Simulation summary

BaAgAu4 (F-43m, No. 216) | r²SCAN | electric field gradient Vzz at Ba 0.00 ×10²¹ V/m² | electric field gradient Vzz at Ag 0.00 ×10²¹ V/m²
C11H17CoNO7S2 (C2/c, No. 15) | r2SCAN+rVV10 | electric field gradient Vzz at N -7.49 ×10²¹ V/m² | asymmetry parameter of the electric field gradient at N 0.28 | absolute value of eQV_zz/h at the nitrogen nucleus 3.70 MHz | maximum nitrogen nuclear quadrupole resonance (NQR) frequency 3.03 MHz | electric field gradient Vzz at Co -15.3 ×10²¹ V/m² | asymmetry parameter of the electric field gradient at Co 0.41
U2Rh2Sn (P4/mbm) | r²SCAN | electric field gradient Vzz at Rh 12.1 ×10²¹ V/m² | asymmetry parameter of the electric field gradient at Rh 0.95 | electric field gradient Vzz at Sn 6.59 ×10²¹ V/m² | asymmetry parameter of the electric field gradient at Sn 0.00
monoclinic terbium oxyhydroxide | r²SCAN | electric field gradient Vzz at H 4.52 ×10²¹ V/m² | asymmetry parameter of the electric field gradient at H 0.00 | absolute value of eQV_zz/h at the hydrogen nucleus 0.312 MHz | maximum hydrogen nuclear quadrupole resonance (NQR) frequency 0.234 MHz
NiPt6Au (P4/mmm, No. 123) | r²SCAN | electric field gradient Vzz at Ni 7.89 ×10²¹ V/m² | asymmetry parameter of the electric field gradient at Ni 0.00 | absolute value of eQV_zz/h at the nickel nucleus 30.9 MHz | maximum nickel nuclear quadrupole resonance (NQR) frequency 15.5 MHz
Rb2NbF7 (C2/c, No. 15) | r²SCAN | electric field gradient Vzz at Rb 4.69 ×10²¹ V/m² | asymmetry parameter of the electric field gradient at Rb 0.71 | absolute value of eQV_zz/h at the rubidium nucleus 15.2 MHz | maximum rubidium nuclear quadrupole resonance (NQR) frequency 8.19 MHz | electric field gradient Vzz at Nb -7.37 ×10²¹ V/m² | asymmetry parameter of the electric field gradient at Nb 0.99
PdZrF6 (P-31c) | r²SCAN | electric field gradient Vzz at Zr -2.34 ×10²¹ V/m² | asymmetry parameter of the electric field gradient at Zr 0.02 | absolute value of eQV_zz/h at the zirconium nucleus 9.97 MHz | maximum zirconium nuclear quadrupole resonance (NQR) frequency 2.99 MHz | electric field gradient Vzz at F 8.02 ×10²¹ V/m² | asymmetry parameter of the electric field gradient at F 0.16
Ag2In2TeS3 (C2, No. 5) | r2SCAN+rVV10 | electric field gradient Vzz at Te -27.9 ×10²¹ V/m² | asymmetry parameter of the electric field gradient at Te 0.61